Computed values

Formula	Space group	Method	Result
orthorhombic La4AuGe3	Pmm2, #25	r2SCAN meta-GGA	orbital-resolved DOS at EF for La 5d (eV⁻¹ per La atom) 0.64; orbital-resolved DOS at EF for La 4f (eV⁻¹ per La atom) 0.064; orbital-resolved DOS at EF for Au 5d (eV⁻¹ per Au atom) 0.062; orbital-resolved DOS at EF for Ge 4s (eV⁻¹ per Ge atom) 0.022; orbital-resolved DOS at EF for Ge 4p (eV⁻¹ per Ge atom) 0.25
monoclinic Sc8RuAg2	C2/m, #12	r2SCAN meta-GGA	orbital-resolved DOS at EF for Sc 3d (eV⁻¹ per Sc atom) 0.37; orbital-resolved DOS at EF for Ru 4d (eV⁻¹ per Ru atom) 0.081; orbital-resolved DOS at EF for Ag 4d (eV⁻¹ per Ag atom) 0.027
tetragonal Ca2ScPt7As3	I-4m2, #119	r2SCAN meta-GGA	orbital-resolved DOS at EF for Ca 3d (eV⁻¹ per Ca atom) 0.13; orbital-resolved DOS at EF for Sc 3d (eV⁻¹ per Sc atom) 0.080; orbital-resolved DOS at EF for Pt 5d (eV⁻¹ per Pt atom) 0.31; orbital-resolved DOS at EF for As 4s (eV⁻¹ per As atom) 0.025; orbital-resolved DOS at EF for As 4p (eV⁻¹ per As atom) 0.31
rhombohedral Ag6ZnIn	R-3, #148	r2SCAN meta-GGA	orbital-resolved DOS at EF for Ag 4d (eV⁻¹ per Ag atom) 0.041; orbital-resolved DOS at EF for Zn 3d (eV⁻¹ per Zn atom) 0.006; orbital-resolved DOS at EF for In 5s (eV⁻¹ per In atom) 0.12; orbital-resolved DOS at EF for In 5p (eV⁻¹ per In atom) 0.57
LaPd8Bi2	Immm	r2SCAN meta-GGA	orbital-resolved DOS at EF for La 5d (eV⁻¹ per La atom) 0.30; orbital-resolved DOS at EF for La 4f (eV⁻¹ per La atom) 0.038; orbital-resolved DOS at EF for Pd 4d (eV⁻¹ per Pd atom) 0.27; orbital-resolved DOS at EF for Bi 6s (eV⁻¹ per Bi atom) 0.077; orbital-resolved DOS at EF for Bi 6p (eV⁻¹ per Bi atom) 0.50
cubic AgZr4S8	F-43m, #216	r2SCAN meta-GGA	orbital-resolved DOS at EF for Ag 4d (eV⁻¹ per Ag atom) 0.016; orbital-resolved DOS at EF for Zr 4d (eV⁻¹ per Zr atom) 0.81; orbital-resolved DOS at EF for S 3p (eV⁻¹ per S atom) 0.066
monoclinic La3IrAu2	C2/m, #12	r2SCAN meta-GGA	orbital-resolved DOS at EF for La 5d (eV⁻¹ per La atom) 0.60; orbital-resolved DOS at EF for La 4f (eV⁻¹ per La atom) 0.076; orbital-resolved DOS at EF for Ir 5d (eV⁻¹ per Ir atom) 0.080; orbital-resolved DOS at EF for Au 5d (eV⁻¹ per Au atom) 0.028
monoclinic Ra2YbAg5S6	C2/m, #12	r2SCAN meta-GGA	orbital-resolved DOS at EF for Ag 4d (eV⁻¹ per Ag atom) 0.15; orbital-resolved DOS at EF for Ra 6d (eV⁻¹ per Ra atom) 0.034; orbital-resolved DOS at EF for Yb 5d (eV⁻¹ per Yb atom) 0.027; orbital-resolved DOS at EF for Yb 4f (eV⁻¹ per Yb atom) 3.09; orbital-resolved DOS at EF for S 3p (eV⁻¹ per S atom) 0.32
tetragonal CeRhAl4Si2	P4/mmm, #123	r2SCAN meta-GGA	orbital-resolved DOS at EF for Ce 5d (eV⁻¹ per Ce atom) 0.37; orbital-resolved DOS at EF for Ce 4f (eV⁻¹ per Ce atom) 1.06; orbital-resolved DOS at EF for Rh 4d (eV⁻¹ per Rh atom) 0.066; orbital-resolved DOS at EF for Al 3p (eV⁻¹ per Al atom) 0.17; orbital-resolved DOS at EF for Si 3p (eV⁻¹ per Si atom) 0.17
tetragonal Y5Pt2Ag	I4/mcm, #140	r2SCAN meta-GGA	orbital-resolved DOS at EF for Y 4d (eV⁻¹ per Y atom) 1.06; orbital-resolved DOS at EF for Pt 5d (eV⁻¹ per Pt atom) 0.14; orbital-resolved DOS at EF for Ag 4d (eV⁻¹ per Ag atom) 0.049
cubic ScNiZn2	F-43m, #216	r2SCAN meta-GGA	orbital-resolved DOS at EF for Sc 3d (eV⁻¹ per Sc atom) 1.03; orbital-resolved DOS at EF for Ni 3d (eV⁻¹ per Ni atom) 0.60; orbital-resolved DOS at EF for Zn 3d (eV⁻¹ per Zn atom) 0.014
rhombohedral CaZn3	R-3m, #166	r2SCAN meta-GGA	orbital-resolved DOS at EF for Ca 3d (eV⁻¹ per Ca atom) 0.57; orbital-resolved DOS at EF for Zn 3d (eV⁻¹ per Zn atom) 0.007